First-principles data

transition-state theory on rev-vdW-DF2//r2SCAN+rVV10 gives the reaction [C6H6N]* + Hf(NO3)4 → NO3* + [C6H6N]Hf(NO3)3 at a full inhibitor layer of aniline (bound by aniline + OH* → C6H6N* + H2O; 4.2 per nm²) on a-HfO<sub>2</sub> (6.7 OH/nm²) (10 Pa gas pressure, 1.19 nm² cell) (remark: not checked against measurements; from a constrained structure, not a true saddle; one patch of a glass that a learned potential made; the true top may be higher; with estimated vibrations) a log10(k/s⁻¹) from the adsorbed state at 250 °C of -6.0, a log10(k<sub>rev</sub>/s⁻¹) at 250 °C of -5.6 and a log10 of the reaction probability per surface collision at 250 °C of -20.5.

transition-state theory on optB88-vdW//r2SCAN+rVV10 predicts that the reaction O-[C3H9Si]* + InCp → O-In* + [C3H9Si]C5H5 (InCp = (cyclopentadienyl)indium) at a full inhibitor layer of (dimethylamino)trimethylsilane (bound by SiMe3(NMe2) + H* → SiC3H9* + C2H7N; 2.7 per nm²), less one molecule per cell, on a-Al<sub>2</sub>O<sub>3</sub> (7.2 OH/nm²) (10 Pa gas pressure, 1.11 nm² cell) (remark: not checked against measurements; one patch of a glass that a learned potential made; the slab has a lower form; with estimated vibrations) has a log10(k/s⁻¹) from the adsorbed state at 250 °C of -10.2.

transition-state theory on optB88-vdW//r2SCAN+rVV10 predicts that the reaction HfCl4 → HfCl3* + Cl* at a full inhibitor layer of butanethiol (bound by BuSH + OH* → C4H9S* + H2O; 5.5 per nm²) on ZnO(0001) (wurtzite, hydroxylated, bridging OH 5.6/nm²) (10 Pa gas pressure, 1.44 nm² cell) (remark: not checked against measurements; a higher saddle may lie on the way; an unconfirmed saddle; other bonds change too; the polar slab has an unscreened field; with estimated vibrations) has a log10(k/s⁻¹) from the adsorbed state at 250 °C of -13.1.

transition-state theory on optB88-vdW//r2SCAN+rVV10 gives the reaction HfCp2Me2 → HfC11H13* + CH3* (HfCp2Me2 = bis(cyclopentadienyl)dimethylhafnium) at a full inhibitor layer of pyridine (bound by pyridine → C5H4N* + ½ H2; 4.7 per nm²), less one molecule per cell, on bare Cu(111) slab (10 Pa gas pressure, 1.48 nm² cell) (remark: not checked against measurements; a surface atom is drawn up, over an unknown barrier; from a constrained structure, not a true saddle; with estimated vibrations) a log10(k/s⁻¹) from the adsorbed state at 250 °C of -24.4.

transition-state theory on optB88-vdW//r2SCAN+rVV10 gives the reaction O-[C3H9Si]* + Cu(dmap)2 → O-Cu(dmap)* + [C3H9Si]dmap (Cu(dmap)2 = bis(1-dimethylamino-2-propoxo)copper) at a full inhibitor layer of (dimethylamino)trimethylsilane (bound by SiMe3(NMe2) + H* → SiC3H9* + C2H7N; 2.8 per nm²), less one molecule per cell, on amorphous SiO2 with 4.1 OH per nm² (1.45 nm² cell, gas at 10 Pa) (remark: not checked against measurements; an unconfirmed saddle; one patch of a glass that a learned potential made; the slab has a lower form; with estimated vibrations) a log10(k/s⁻¹) from the adsorbed state at 250 °C of -9.5.

transition-state theory on optB88-vdW//r2SCAN+rVV10 predicts that the reaction [C4H9S]* + WOCl4 → Cl* + [C4H9S]WOCl3 at a full inhibitor layer of butanethiol (bound by BuSH → C4H9S* + ½ H2; 6.1 per nm²), less one molecule per cell, on bare W(110) (1.48 nm² cell, gas at 10 Pa) (remark: not checked against measurements; from a constrained structure, not a true saddle; the adsorbed precursor is ionized, so this holds only at about one per cell; the reference layer relaxed to a lower form; the top may be a constrained point on the way into the layer; with estimated vibrations) has a log10(k/s⁻¹) from the adsorbed state at 400 °C of 5.9.

transition-state theory on optB88-vdW//r2SCAN+rVV10 gives the reaction AlHMe2 → C2H6Al* + H* (by C-H scission, on the surface's metal atoms; AlHMe2 = hydridodimethylaluminium) at a full inhibitor layer of aniline (bound by aniline → C6H6N* + ½ H2; 4.5 per nm²) on TiN (100), bare (10 Pa gas pressure, 1.78 nm² cell) (remark: not checked against measurements; an unconfirmed saddle; with estimated vibrations) a log10(k/s⁻¹) from the adsorbed state at 250 °C of -11.0.

transition-state theory on optB88-vdW//r2SCAN+rVV10 gives the reaction MoCl5 → MoCl4* + Cl* at a full inhibitor layer of FC6H4NH2 (bound by FC6H4NH2 → C6H5NF* + ½ H2; 2.6 per nm²), less one molecule per cell, on bare Mo(110) slab (10 Pa gas pressure, 1.54 nm² cell) (remark: not checked against measurements; its electronic state is in doubt; with estimated vibrations) a log10(k/s⁻¹) from the adsorbed state at 400 °C of 10.9.